Computed values

At the hybrid DFT (HSE06) level, a complex of Ga-site Mn and N-site F in GaN (charge +2, spin 2, about Cs symmetry, nucleus: Ga with 4 N at 1.93 to 1.98 Å, 3.13 Å from the atom with the most spin, mean of 2 alike) (remark: the isotropic part lacks core polarization) shows a ⁶⁹Ga isotropic hyperfine coupling of 9.20 MHz and a ⁶⁹Ga anisotropic hyperfine parameter b (A∥ = a + 2b) of 0.66 MHz. At the DD-PBE0 on HSE06 geometries level, Be on Ga's site next to Sn on Ga's site in beta-Ga2O3 [C2/m] (charge +1, spin 1/2, on the Ga site with 4 O at a mean 1.84 Å and the Ga site with 6 O at a mean 2.00 Å, about Cs symmetry, nucleus: Ga with 4 O at 1.83 to 1.88 Å, 3.36 Å from the atom with the most spin, mean of 2 alike) (remark: the isotropic part lacks core polarization) shows a ⁶⁹Ga isotropic hyperfine coupling of -2.95 MHz and a ⁶⁹Ga anisotropic hyperfine parameter b (A∥ = a + 2b) of 0.43 MHz.